Formula	Symmetry	System	Theory	Remark	Result
Cs2OsO2Cl4 (100) surface	#139	film thickness 7.2 Å	HISS	doubtful: it includes the strain energy of another functional's geometry	surface energy 0.08 J/m2
V4AgGaC2	#187	-	MACE-MPA-0 (machine-learned potential)	-	volume 12.5 Å³/atom
Sc3UCo6Ge2	P3m1	Si substituting for Ge (site 1 of 2), 16.7% Si	LDA+SOC	-	density of states within about 0.4 eV of the Fermi level 1.109 states/eV per atom
SrSbO2Cl (100) surface	#63	film thickness 8.5 Å	HSE12	-	ionization energy 6.69 eV
NbMnRuIr	F-43m	(110) surface, 6.5 Å film	HSE06	-	net magnetic moment 0.99 μB/atom
Ba4Bi2S	#12	neutral vacancy on the S sublattice, supercell of 28 atoms	SCAN+rVV10	doubtful	net spin moment of the cell 0.228 μB; largest spin moment on one atom 0.021 μB
ordered Cs0.5Li0.5I (100) surface	#71	film thickness 11.7 Å	PBEsol	-	surface energy 0.17 J/m2
LaNiBi	#194	Sb-for-Bi substitution, 1 out of 12	rMS-RPBEl	doubtful: it includes the strain energy of another functional's geometry	substitution energy -0.75 eV
rhombohedral Bi	R-3m	Co substituting for Bi, 1 in 32	SevenNet-l3i5 (machine-learned potential)	-	substitution energy 1.45 eV
YCu3P2 (001) surface	#12	film thickness 12.7 Å	PBEsol	-	surface energy 1.09 J/m2
GeSi5	#13	-	r2SCAN	-	lattice constant a 5.477 Å; lattice constant b 5.477 Å; lattice constant c 8.659 Å
KNaPdSe2	Cmc21	Al substituting for Pd, 1 in 6	r2SCAN+rVV10	-	substitution energy 0.00 eV